Relaxed structures from a DFT study of Zr on Y's site next to interstitial O in Y2O3 (Ia-3); on the Y site with 6 O at a mean 2.28 Å

They can include metastable forms, forms that only their symmetry keeps from distorting, and reference structures, such as a clean host or a free molecule. Many lattices were held, and may come from another functional. Learned potentials proposed many of the starting structures, and made any amorphous part.

A supercell with the defect (97 O, 63 Y and 1 Zr atoms, net moment 1 μB), relaxed in HSE06:
161
Lattice="0 -10.6089 -10.6089 -10.6089 10.6089 0 10.6089 0 -10.6089" pbc="T T T"
O 6.788 -6.684 -20.177
O 9.573 -9.097 -19.835
O 1.385 -1.055 -19.731
Y 7.593 -5.309 -18.564
Y -2.307 -0.004 -18.56
Y 5.308 -2.668 -18.213
Y -0.038 2.655 -18.192
O 9.179 -6.351 -17.387
O 3.927 -4.283 -17.398
O 1.39 1.066 -17.429
O 6.33 -6.798 -17.288
O 1.047 -3.82 -17.291
O -1.051 -1.498 -17.294
O 6.793 -3.936 -16.95
O 3.816 -1.433 -16.955
O -1.497 1.377 -16.95
Y 2.716 2.327 -16.019
Y 5.304 -10.604 -15.914
Y 7.932 -7.612 -15.902
Y 0.008 -5.312 -15.91
Y 5.299 -5.309 -15.902
Y 10.548 -5.297 -15.882
Y 2.652 -3.017 -15.909
Y -2.673 -2.331 -15.923
Y 0.008 0.002 -15.911
Y 5.314 -0.048 -15.893
O -1.497 -3.932 -14.871
O 1.487 -1.386 -14.871
O -3.823 1.38 -14.856
O 3.809 -6.688 -14.844
O 9.096 -3.918 -14.839
O 1.057 1.505 -14.563
O 4.259 -3.82 -14.523
O -4.261 -1.494 -14.543
O 6.375 -1.518 -14.512
O 3.924 1.044 -14.451
O -1.069 3.811 -14.52
O 3.924 -9.564 -14.417
O 6.674 -6.353 -14.405
O 1.379 -4.269 -14.408
O -1.385 -1.052 -14.432
Y 5.299 -7.963 -13.591
Y -0.002 -2.655 -13.608
Y -2.325 -5.312 -13.278
Y -3 -0.009 -13.261
Y 2.309 0.01 -13.281
Y 7.618 0.001 -13.254
Y 3.001 -5.302 -13.248
Y -2.311 5.298 -13.239
Y 0.002 -7.949 -12.898
Y -5.31 -2.671 -12.948
Y 5.305 -2.645 -12.909
Y 0.005 2.642 -12.923
O 1.383 -6.344 -12.054
O -3.925 -4.261 -12.107
O 6.691 -4.247 -12.096
O -6.682 -1.05 -12.107
O 3.922 -1.042 -12.099
O -1.38 1.034 -12.096
O 1.375 4.259 -12.108
O 4.257 -6.797 -11.955
O -1.031 -3.825 -11.977
O 1.053 -1.511 -11.98
O -4.259 1.483 -11.982
O 6.354 1.499 -11.991
O 4.261 3.816 -11.995
O -1.04 6.794 -11.981
O 3.819 -3.918 -11.659
O -3.819 -1.391 -11.66
O 1.49 1.375 -11.663
O 1.499 -9.21 -11.631
O -1.478 -6.676 -11.631
O 6.795 -1.372 -11.643
O -1.494 3.918 -11.639
Y 2.649 -7.594 -10.591
Y 0.01 -5.294 -10.584
Y 5.336 -5.271 -10.622
Y -2.655 -3.005 -10.612
Y -7.951 -2.309 -10.617
Y 2.666 -2.322 -10.589
Y -10.6 0.006 -10.596
Y -5.297 0.002 -10.602
Y 0.005 -0.01 -10.612
Y 5.301 0.013 -10.617
Y -2.662 2.296 -10.591
Y 7.954 2.308 -10.608
Y 2.652 3.003 -10.621
Y 0.005 5.299 -10.609
Y -2.639 7.624 -10.604
O -1.476 -1.399 -9.559
O 3.81 1.389 -9.567
O -3.854 3.921 -9.559
O 1.5 6.681 -9.567
O -1.482 9.24 -9.561
O -6.791 1.418 -9.545
O 1.575 -4.002 -9.447
O -4.26 -3.819 -9.234
O -6.345 -1.495 -9.232
O 4.262 -1.467 -9.24
O -1.038 1.478 -9.226
O 1.048 3.809 -9.231
O -6.763 4.453 -9.153
O -4.242 6.809 -9.238
O 1.114 -6.723 -9.109
O -1.371 -4.267 -9.112
O 1.385 -1.07 -9.114
O -3.914 1.02 -9.111
O 6.687 1.047 -9.118
O 3.922 4.265 -9.13
O -1.369 6.354 -9.12
Y 0.016 -2.673 -8.298
Y 5.298 2.657 -8.309
Y 0.008 7.954 -8.302
Y -5.33 2.652 -8.223
Y -7.59 -0.03 -7.953
Y -2.298 -0.012 -7.955
Y 3 0.011 -7.957
Y -2.979 5.296 -7.957
Y 2.306 5.298 -7.958
Zr 2.288 -5.376 -7.818
Y 0.008 2.647 -7.609
Y -5.317 7.976 -7.632
O -6.841 3.924 -7.051
O -6.825 6.486 -6.917
O -3.903 -1.078 -6.788
O 1.387 1.042 -6.788
O -1.339 4.265 -6.795
O -3.924 9.565 -6.797
O 1.072 -3.93 -6.724
O -1.004 -1.526 -6.672
O -6.277 1.317 -6.688
O 4.261 1.5 -6.685
O -4.119 3.764 -6.704
O -1.475 1.363 -6.351
O -3.881 6.657 -6.379
O 3.81 -1.346 -6.341
O 1.505 3.919 -6.345
O -9.251 3.984 -6.339
Y -5.431 5.178 -5.486
Y -2.647 -2.312 -5.298
Y 0.004 0.003 -5.297
Y 2.656 2.304 -5.298
Y -2.63 2.986 -5.291
Y -7.962 7.631 -5.308
O 1.491 -1.373 -4.252
O -3.804 1.361 -4.252
O -6.827 3.9 -4.234
O -6.367 6.767 -3.994
O 1.046 1.496 -3.911
O -1.035 3.819 -3.904
O -3.953 4.255 -3.859
O -1.373 -1.04 -3.81
O -9.249 6.364 -3.824
Y -0.002 -2.644 -2.986
Y -5.304 2.654 -3.013
Y -7.614 5.302 -2.675
Y 2.307 0.007 -2.644
O -1.372 1.05 -1.483
O -9.564 9.131 -1.375
O -6.795 6.685 -1.073
Y -5.31 5.303 -0.012
